First-principles data

the reaction CH3CH(CH3)OH* → CH3CH(CH2)OH* + H* on Ru(0001) precovered with 1.3 dmbd per nm², 1.59 nm² cell, dmbd: 2,3-dimethylbutadiene by harmonic transition-state theory on optB88-vdW//rev-vdW-DF2 (remark: the same calculation in rev-vdW-DF2 missed its lab check on clean surfaces' barriers; any barrier to entering the layer is left out; may be too fast, as any rise to the separated fragments isn't counted) → base-10 logarithm of the reaction probability per incident gas molecule at 300 °C, if not blocked by the layer -3.2
surface step Ir(acac)3* → Ir(CH₃C(O)CC(CH₃)O)(acac)2* + H* on a slab of Ir(211) carrying 5.5 preadsorbed O atoms per nm², 1.82 nm² cell, acac: acetylacetonate by harmonic transition-state theory on rev-vdW-DF2 (remark: this method missed its lab check on clean surfaces' barriers; the layer rearranges into a higher form than its reference, and a lower one may exist; the search may have missed a lower arrangement of the layer; any barrier to entering the layer is left out; may be too fast, as any rise to the separated fragments isn't counted) → base-10 logarithm of the reaction probability per incident gas molecule at 300 °C, if not blocked by the layer -0.1
reaction AlH₃(N(CH₃)₃)* → AlH₂(N(CH₃)₃)* + H* on Mo(110) precovered with 8.0 Cl per nm², surface cell area 1.12 nm² by harmonic transition-state theory on optB88-vdW//rev-vdW-DF2 (remark: the same calculation in rev-vdW-DF2 missed its lab check on clean surfaces' barriers; the barrier may be too high, as the path starts above the reactants' lowest state; the saddle has no imaginary mode on a rigid slab; the layer rearranges into a higher form than its reference, and a lower one may exist; may be too fast, as any rise to the separated fragments isn't counted) → base-10 logarithm of the reaction probability per incident gas molecule at 300 °C, if not blocked by the layer 0.0
reaction Rh(EtCp)(cod)* → Rh(cyclo[C(CHCH3)CHCHCHCH])(cod)* + H* on Rh(111) precovered with 10.2 H per nm², 1.57 nm² cell, cod: 1,5-cyclooctadiene by harmonic transition-state theory on rev-vdW-DF2 (remark: this method missed its lab check on clean surfaces' barriers; any barrier to entering the layer is left out; may be too fast, as any rise to the separated fragments isn't counted) → base-10 logarithm of the reaction probability per incident gas molecule at 300 °C, if not blocked by the layer 0.0